{"compound": "Al4 Ir2 La1 Pd1(10-10) slab", "space_group": "R-3m, No. 166", "system": "6.1 Å film", "method": "BLYP", "WF [eV]": 2.73}
{"compound": "ordered Sb2Se0.5Te2.5", "system": "neutral antimony vacancy (V_Sb) (next to 2 Se and 4 Te) in a sheet, 20-atom cell", "method": "r2SCAN+rVV10", "WF [eV]": 4.36}
{"compound": "Re1 S5 Se1 W2", "space_group": "Cm, No. 8", "system": "two-dimensional structure, 2 layers", "method": "r2SCAN+D3(BJ)", "remark": "doubtful", "WF [eV]": 4.33}
{"compound": "Sb2 Sc3 Te1", "system": "slab model of the (010) surface, about 12 Å thick ({110} on the underlying cubic axes), with As for the outermost Sb", "method": "DFT (PBEsol)", "WF [eV]": 3.81}
{"compound": "Cr1 Se8 V3", "space_group": "R-3m, No. 166", "system": "two-dimensional structure, 2 layers", "method": "rVV10", "WF [eV]": 5.34}
{"compound": "Ir5 Pd1(10-10) slab", "space_group": "P-3m1, No. 164", "system": "9.4 Å film", "method": "DFT (PBEsol)", "WF [eV]": 5.35}
{"compound": "Mn3Ga2Al2", "space_group": "C2/m", "system": "(100) surface, 4.0 Å film", "method": "hybrid DFT (HSE06)", "WF [eV]": 4.38}
{"compound": "Al3 Co2 Zn1(110) slab", "space_group": "P4/mmm, No. 123", "system": "6.1 Å film", "method": "hybrid DFT (HSE06)", "WF [eV]": 4.55}